First-principles data

Q: What does DFT (PBEsol) give for CdCO (I212121)?
A: The enthalpy of formation is 0.3 eV/atom.

Q: What does rev-vdW-DF2 give for ScGe2SbSe5 (P3m1, trigonal) (remark: doubtful)?
A: The hole effective mass (harmonic mean over directions) is 0.809 m₀.

Task: estimate the DFT (PBEsol) result for SnCd4SiO8 (I-4, tetragonal) (+0.75% uniaxial strain along [001]).
Answer: length of lattice vector a 7.611 angstrom, c-axis length 7.010 angstrom, ρ 5.925 g/cm³, mean nearest-neighbour distance 1.917 angstrom, shortest bond length from Si to its first coordination sphere 1.658 angstrom and longest Si bond length in the first coordination shell 1.658 angstrom

Q: What does DFT (PBE) give for Ge3N4 (I-43d, cubic)?
A: The cell volume per atom is 12 Å3/atom.

Task: estimate the PET-OMAD-S (machine-learned potential) result for t-HfO2 (+3% uniaxial strain along [100]).
Answer: lowest optical-branch frequency at the BZ center (negative for an imaginary mode) -87.46 cm⁻¹

Q: What does DFT (PBEsol) give for AuAg3 (R-3m) (remark: doubtful: it includes the strain energy of another functional's geometry)?
A: The enthalpy of formation is 0.0 eV/atom.

Q: What does PET-OMAD-S+D3(BJ) (machine-learned potential) give for Hf2SrBaO6 (P4/mmm, tetragonal) (-1% uniaxial strain along [110])?
A: The cell volume per atom is 14 Å3/atom.

Q: What does r2SCAN meta-GGA give for a sheet of WS2 (+1% uniaxial strain in its plane, at right angles to a shortest lattice vector)?
A: The computed minimum direct energy gap is 1.874 eV.

Task: estimate the PET-OMat-S (machine-learned potential) result for NiPdPtFe (Pmmm, orthorhombic) (remark: without LO-TO splitting).
Answer: highest-frequency Γ mode without LO–TO splitting 224 cm⁻¹

Task: estimate the DFT (PBE) result for Mn11Cr12B6 (Fm-3m, cubic).
Answer: cell volume per atom 10 Å3/atom

Task: estimate the DFT (PBEsol) result for Al4P2AsSb (Pmm2).
Answer: cell volume per atom 23 Å3/atom

Q: What does DFT-LDA give for ordered Si0.5Ge0.25Sn0.25 (Pmma, orthorhombic) (+1.6% uniaxial strain along [100])?
A: The near-Fermi-level density of states (DOS, window half-width ≈ 0.2 eV) is 0.102 states/eV per atom, the energy relative to the unstrained structure is 1.850 meV per atom and the uniaxial stress (+ tensile, − compressive) is 1.522 GPa.